compound & space group & system & functional & remark & result \\
\hline
alpha-quartz silica & P3₂21, no. 154 & +2% biaxial strain in the (0001) plane, other dimensions held & non-SCC DFTB (tight binding) & - & energy relative to the unstrained cell 2.226 meV/atom; mean in-plane stress, positive in tension 1.400 GPa \\
SnGeS4 & - & sheet & HSE06@PBE & - & ionization potential 7.03 eV \\
cubic Mn₃Pt & Pm3̄m, no. 221 & - & DFT-PBE & not the ground state & net magnetic moment 0.45 μB per atom \\
monoclinic Mg₂GeSiO₆ & Cc, no. 9 & -1.2% biaxial strain in the (010) plane & SevenNet-0 (machine-learned potential) & - & volume 10.8 Å³ per atom \\